1. HPaS2 (space group R3m, #160): r2SCAN+rVV10 shifted to the HSE06 gap refractive index perpendicular to the c axis at 589 nm 3.31, real part of the refractive index for E ∥ c at 589 nm 2.82
2. Ac3CeO6 (space group R-3, #148): r2SCAN+U average electron effective mass 0.43 m₀
3. Ba2O5Te2 (space group Pm, #6): r2SCAN non-SOC r2SCAN band gap 0.81 eV
4. Ca2Na3O6Tc (space group C2/m, #12): r2SCAN energy above the ground-state hull 1 meV atom⁻¹, cohesive energy of the solid 4.82 eV per atom, crystallographic density Dx 3.79 g/cm^3
5. Mo2Nb2W (space group Cmcm, #63): r2SCAN real part of the relative permittivity at 633 nm -4.4, imaginary part of the dielectric constant at a wavelength of 633 nm 25
6. Ca2Ga4IrRh3 (space group P-4m2, #115): r2SCAN principal EFG component Vzz at the Ca site 0.34 ×10²¹ V/m², Ca-site field-gradient asymmetry parameter 0.24, Ca quadrupolar coupling constant CQ (absolute value) 0.340 MHz, frequency of the uppermost Ca NQR line 0.072 MHz
7. Ba2Pd6SnZn (space group C2/m, #12): r2SCAN unscreened free-electron (Drude) plasma energy 3.08 eV, minimum unscreened ħω_p over polarizations 2.58 eV, lowest plasmon energy 8.68 eV, solar absorptance of an opaque sample 47 %, visible light transmittance of a 10 nm film 25 %, spectral width of the hyperbolic regime 0.00 eV
8. F7K3Se (space group P4/mbm, #127): r2SCAN average volume per atom 16.3 Å³ per atom